According to DFT (LDA), the (11-20) surface of Mo2C (space group R-3m) (10.4 Å film) (remark: doubtful: it includes the strain energy of another functional's geometry) has a surface energy of 3.8 J m⁻².
According to r²SCAN+D3(BJ), Sc substituting for W in WMo3Se8 (space group P-6m2) (1 in 4) has a computed electronic gap between occupied and empty levels of 0.000 eV and a computed widest gap in the density of states around E$_F$ of 0.208 eV.
At the DFT-r2SCAN level, Mn$_2$Al$_3$Si$_2$ (space group Cm) shows a density of states within about 0.4 eV of the Fermi energy of 0.456 states/eV per atom, a spin polarization near E$_F$ of -20.20 % and a maximum site-projected spin moment of 0.181 Bohr magnetons.
According to r²SCAN+rVV10, Sc$_2$LiAl$_2$ (space group P4/mbm) has an E$_f$ of -0.3 eV/atom.